First-principles data

Calculations on an H atom (of a hydroxyl; nearest O at 0.981 and 2.00 Å; its O has Zn at 2.05 Å (which has 5 O), In at 2.21 Å (5 O), In at 2.37 Å (6 O)) at interstitial H (charge +1; as a hydroxyl; nearest metals In at 2.6 Å, In at 2.6 Å, Zn at 2.8 Å, In at 2.8 Å and Zn at 3.0 Å) in low-density non-crystalline InGaZnO4 (mass density 4.75 g/cm³) with r2SCAN (remark: such values missed their lab check, which had only other elements; a learned potential made the glass) yield a ²H C_Q of 0.249 MHz and a quadrupolar asymmetry of 0.07.